First-principles data

Within r2SCAN+U and HSE06, Pmnb lithium manganese silicate is found to have an εs of 6.
LaInAs2O8 (No. 82) was studied in r²SCAN, where its εs equals 18.
Ca4As2Te (No. 227) was studied in r2SCAN and r2SCAN+rVV10, where its εs equals 9.
Within r2SCAN+U+rVV10 and HSE06, MoSeCl3 (C2/c) is found to have an εs of 7.